DFT results

With PBE, we obtain for an As-for-O substitution (site 3 of 8) in triclinic SiO2 (P1) (1 in 16) a substitution energy E_sub of 6.21 eV.
With r2SCAN, we obtain for a Br-for-Se substitution in hexagonal WNbSe2Te2 (P-6m2) (1 in 8) (remark: doubtful: it includes the strain energy of another functional's geometry) a substitution energy E_sub of 1.08 eV.
Calculations on an As-for-P substitution in orthorhombic HfPN3 (Amm2) (1 in 6) with WC (remark: doubtful: it includes the strain energy of another functional's geometry) yield a substitution energy E_sub of 2.84 eV.
Calculations on V substituting for Hf in C15 HfW2 (Fd-3m) (1 in 8) with PBE yield a substitution energy E_sub of 1.66 eV.
With MACE-MPA-0 (machine-learned potential), we obtain for a Ge-for-In substitution (site 4 of 5) in trigonal GaIn5P3As3 (P3m1) (1 in 20) a substitution energy E_sub of 1.04 eV.
With PBEsol, we obtain for a Ge-for-Al substitution (site 3 of 6) in low-temperature Al11Mn4 (1 in 22) a substitution energy E_sub of 0.16 eV.
With revPBE, we obtain for a W-for-Nb substitution in tetragonal Al6NbTa (P4/mmm) (1 in 4) (remark: doubtful: it includes the strain energy of another functional's geometry) a substitution energy E_sub of 1.27 eV.
With r2SCAN, we obtain for Bi substituting for Te (site 1 of 3) in WMoSeTe3 (P3m1) (1 in 12) (remark: doubtful: it includes the strain energy of another functional's geometry) a substitution energy E_sub of 1.62 eV.
Calculations on an I-for-S substitution in O3-type CrNaS2 (R-3m) (1 in 14) with PET-OMat-S (machine-learned potential) yield a substitution energy E_sub of 1.36 eV.
With r2SCAN, we obtain for a Lu-for-Y substitution in monoclinic NbYO4 (P2/c) (1 in 4) (remark: doubtful: it includes the strain energy of another functional's geometry) a substitution energy E_sub of -0.09 eV.
Calculations on a K-for-Rb substitution in C15 Bi2Rb (1 in 8) with PET-OMat-S (machine-learned potential) yield a substitution energy E_sub of -0.06 eV.
Calculations on a Bi-for-Zr substitution in trigonal Ti2ZrN3 (P-3m1) (1 in 4) with PBEsol yield a substitution energy E_sub of 7.89 eV.
With r²SCAN+D3(BJ)-ATM, we obtain for a Ga-for-Si substitution in monoclinic InScSi2O7 (C2) (1 in 6) (remark: doubtful: it includes the strain energy of another functional's geometry) a substitution energy E_sub of 5.92 eV.
With PBE, we obtain for a N-for-C substitution in hexagonal Nb4C2PS (P-6m2) (under +2.4% of biaxial strain in the (0001) plane, 1 in 8) (remark: doubtful) a substitution energy E_sub of -0.19 eV.
With PET-OMat-S (machine-learned potential), we obtain for a Br-for-Se substitution (6-fold site) in a sheet of Bi2Sb2As2Se2Te7 (1 in 4) a substitution energy E_sub of -0.46 eV.
Calculations on a Sb-for-Zr substitution in rhombohedral Zr3Ge3N8 (R3) (1 in 6) with PBE (remark: doubtful: it includes the strain energy of another functional's geometry) yield a substitution energy E_sub of 5.75 eV.
Calculations on a Sb-for-As substitution (site 2 of 5) in trigonal In6PAs5 (P3m1) (1 in 20) with optB88-vdW (remark: doubtful: it includes the strain energy of another functional's geometry) yield a substitution energy E_sub of 0.40 eV.
Calculations on a Pd-for-Pt substitution (11-fold site) in trigonal Pt2Si (P31m) (1 in 18) with MACE-MPA-0 (machine-learned potential) yield a substitution energy E_sub of -0.32 eV.
With LDA, we obtain for a Sb-for-Sn substitution (site 2 of 2) in orthorhombic Sn2ReMoS8 (Pmm2) (1 in 4) (remark: doubtful: it includes the strain energy of another functional's geometry) a substitution energy E_sub of 0.52 eV.
Calculations on a Pb-for-Bi substitution in tetragonal Bi2NdO4Br (P4/mmm) (1 in 8) with SevenNet-0 (machine-learned potential) yield a substitution energy E_sub of 0.70 eV.
Calculations on a Si-for-In substitution (site 1 of 2) in trigonal GaIn2As3 (P3m1) (1 in 8) with PBE (remark: doubtful) yield a substitution energy E_sub of 0.82 eV.
With PET-MAD-S 1.6 (machine-learned potential), we obtain for a P-for-Si substitution (next to 1 Ge and 3 Sn) in trigonal Sn2GeSi (P3m1) (1 in 8) a substitution energy E_sub of -0.12 eV.
With PBE, we obtain for Bi substituting for Mn (next to 1 Mg, 1 Mn and 6 Te) in MgMn2Te3 (P-3m1) (1 in 12) a substitution energy E_sub of 0.90 eV.
Calculations on Sb substituting for As (next to 4 Al) in InGaAl4As6 (P2) (1 in 12) with r2SCAN yield a substitution energy E_sub of 0.94 eV.
Calculations on an As-for-N substitution (site 3 of 6) in triclinic AlGaN2 (P1) (1 in 12) with r2SCAN yield a substitution energy E_sub of 4.87 eV.
With PBEsol, we obtain for a Sb-for-Ge substitution (site 1 of 3) in trigonal SiGe (P3m1) (1 in 12) (remark: doubtful) a substitution energy E_sub of 0.95 eV.
With PBE, we obtain for a Sn-for-P substitution in monoclinic TaPO5 (C2/c) (1 in 4) (remark: doubtful: it includes the strain energy of another functional's geometry) a substitution energy E_sub of 5.76 eV.
With r2SCAN, we obtain for Zn substituting for Ga in ScCu2GaO4 (P-3m1) (1 in 4) a substitution energy E_sub of 1.53 eV.
Calculations on a Se-for-Sb substitution (site 3 of 5) in triclinic Al3Ga3AsSb5 (P1) (1 in 10) with LDA (remark: doubtful) yield a substitution energy E_sub of -0.46 eV.
With PBEsol, we obtain for a Cd-for-Ga substitution (site 1 of 2) in trigonal Ga2InP3 (P3m1) (1 in 8) a substitution energy E_sub of 1.33 eV.
With MACE-MPA-0+D3(BJ) (machine-learned potential), we obtain for an Al-for-Ga substitution (site 3 of 4) in trigonal Ga4PAs3 (P3m1) (1 in 16) a substitution energy E_sub of -0.24 eV.
Calculations on Al substituting for Ge in PdNiGeSi (Pmn21) (1 in 8) with SevenNet-0 (machine-learned potential) (remark: doubtful: it relaxed to a cell whose proportions differ from the given one's by over 8%) yield a substitution energy E_sub of -0.60 eV.